Fe2Co (P-3m1), +1.5% biaxial strain in the (0001) plane by PBEsol => calculated VBM–CBM gap 0.00 eV